Computed values

| Crystal | Space group | Theory | Energy relative to the composition-weighted average of Sc2Ru3Ir and Sc2Co3Ir in their R-3m forms [meV atom⁻¹] | Poisson's ratio from the Hill-averaged bulk and shear moduli | v_L (polycrystal) [km/s] | Transverse sound velocity v_t of the polycrystalline aggregate [km/s] | Debye temperature from elastic constants [K] |
|---|---|---|---|---|---|---|---|
| IrRu2CoSc2 | C2/m | GGA-PBEsol | -7.753 | 0.349 | 5.494 | 2.644 | 357.0 |